We ran HSE06 with spin-orbit coupling on rhombohedral BiYTe3 (#160) and found that its ΔE_g (smallest vertical gap minus band gap, HSE06 with SOC) is 0.00 eV and its SOC-induced band gap narrowing (HSE06) is 1.28 eV.
We ran HSE06 with spin-orbit coupling on tetragonal VBO4 (#82) and found that its ΔE_g (smallest vertical gap minus band gap, HSE06 with SOC) is 0.00 eV and its SOC-induced band gap narrowing (HSE06) is 0.01 eV.
We ran HSE06 with spin-orbit coupling on orthorhombic ScBiS3 (#62) and found that its ΔE_g (smallest vertical gap minus band gap, HSE06 with SOC) is 0.07 eV and its SOC-induced band gap narrowing (HSE06) is 0.37 eV.
We ran HSE06 with spin-orbit coupling on orthorhombic HfSr2S4 (#61) and found that its ΔE_g (smallest vertical gap minus band gap, HSE06 with SOC) is 0.00 eV and its SOC-induced band gap narrowing (HSE06) is 0.05 eV.